When a Pb-for-Cu substitution (Pb_Cu) (site 1 of 2) in enargite-type Cu3SbS4 (substitution level 1/12) is calculated with DFT-HSE06, the DOS near E_F (about ±0.4 eV) is 0.317 states/eV per atom. We ran DFT-PBEsol on the (101) surface of InBi [P4/nmm] (3.5 Å film) and found that its vacuum work function is 4.27 eV.